1. Pd2Te3 (R-3), (11-20) surface, 10.6 Å film: DFT-LDA density of states within about 0.2 eV of the Fermi energy 0.506 states/eV per atom
2. Mg2CdSe2Te (Cmc21, #36), (100) surface, film 19.6 angstroms in thickness: HSEsol electron affinity 3.54 eV
3. MgPt2In (I4/mmm, #139): HISS calculated band gap 0.00 eV
4. Ti3Rh (Cmcm, #63), (001) surface, film 8.8 angstroms in thickness: hybrid DFT (HSE06) work function φ 4.31 eV
5. enargite-type Cu3PSe4, substitutional sulfur impurity at the selenium site (site 3 of 3), sublattice concentration 1/16: hybrid DFT (HSE06) substitution energy E_sub -0.16 eV
6. BaHfS3 (R-3c, #167), (10-10) surface, film 6.1 angstroms in thickness: vdW-DF-C09 (remark: doubtful: it includes the strain energy of another functional's geometry) specific surface energy 0.97 J/m^2
7. BaPt2P (I41/amd), neutral Pt-on-P antisite, 32-atom cell, from the pure elements: optPBE-vdW (remark: doubtful: it includes the strain energy of another functional's geometry) formation energy E_f 1.78 eV
8. Zr5Pb3Te (P63/mcm, #193): DFT (r2SCAN) lattice parameter a 8.844 angstrom, lattice constant c 6.190 angstrom
9. CdHgTe2 (Pnma), (001) surface, 6.0 Å film: DFT (PBEsol) specific surface energy 0.31 J/m^2
10. Cd2ZnSeTe2 (Cmc21, #36), (010) surface, film 3.8 angstroms in thickness: hybrid DFT (HSE06) ionization potential 5.96 eV
11. TiWB2 (Pmc21, #26), (010) surface, film 13.4 angstroms in thickness: DFT (PBEsol) density of states within about 0.2 eV of the Fermi energy 0.388 states/eV per atom
12. CoTe (P4/nmm, #129), sheet, 4L: DFT (r2SCAN) work function φ 4.20 eV
13. La2Co2Si (R-3m, #166), substitutional aluminum impurity at the cobalt site, sublattice concentration 1/14: r2SCAN+rVV10 density of states within about 0.4 eV of the Fermi energy 0.935 states/eV per atom
14. V3CrPt12 (Im-3m): DFT-LDA magnetocrystalline anisotropy energy (MAE, easy axis positive) 0.000 meV per atom, MCA energy density (+ easy axis, − easy plane) 0.000 MJ/m³, orbital moment of the most magnetic element 0.093 μ_B, ΔE_mix vs. Pm-3m VPt3 and Pm-3m CrPt3 -14.62 meV per atom, isotropic Poisson ratio (VRH) 0.304, polycrystalline P-wave velocity 5.008 km/s
15. cubic TiC, substitutional sodium impurity at the titanium site, sublattice concentration 1/16: DFT (r2SCAN) lattice parameter a 4.350 angstrom, mean distance between the dopant and its 6 nearest neighbours 2.287 angstrom, volumetric strain based on volume per atom 1.571 %
16. Cd2Cu3Ga (P63/mmc, #194): r2SCAN+D4 (remark: doubtful: it includes the strain energy of another functional's geometry) formation energy per atom -0.08 eV per atom
17. PdNiSn (P21/m, #11): DFT (r2SCAN) volume 15.6 A^3/atom
18. CoPt2Pd (R-3m, #166), (11-20) surface, film 8.1 angstroms in thickness: hybrid DFT (HSE06) calculated band gap 0.00 eV
19. LaIrGeN (P4/nmm): DFT (PBEsol) formation energy per atom -0.94 eV per atom
20. Mn3Fe4 (R3m, #160): MEAM (force field) (remark: not the ground state) volume 12.1 A^3/atom
21. TaPt (Pmma, #51): MS0 density of states within about 0.4 eV of the Fermi energy 0.715 states/eV per atom
22. Zr3Al2 (P42/mnm): DFT-LDA density of states within about 0.4 eV of the Fermi energy 1.050 states/eV per atom
23. ZnAl2O4 spinel (Fd-3m), Ir substituting for Zn, 1 in 8: DD-PBE0 calculated widest DOS gap near the Fermi level E_F 4.995 eV, calculated energy separation between the highest filled and lowest empty states 4.995 eV, cell spin magnetic moment 3 μ_B, largest local magnetic moment (spin contribution) 2.287 μ_B
24. ZrPdSi (P-62m): PET-OMat-S (machine-learned potential) bulk modulus K 150 GPa